Simulation summary

Crystal & System & Functional & Remark & Transition level above valence band of amorphous InGa3Zn2O8 (+2/+1) [eV] & Transition level below conduction band of amorphous InGa3Zn2O8 (+2/+1) [eV] & Transition level above valence band of amorphous Al2O3 (+2/+1) [eV] & Transition level below conduction band of amorphous Al2O3 (+2/+1) [eV] \\
\hline
O interstitial near the amorphous Al2O3/amorphous InGa3Zn2O8 interface & 2.9 Å into the amorphous Al2O3 from interface 2, bonded to 4 Al at charge +2, bonded to 3 Al at charge -2 & HSE & one site in one model; a metastable level; the defect moves or rebonds away from this site; this method missed its lab check & 1.20 & 1.66 & 0.87 & 4.57 \\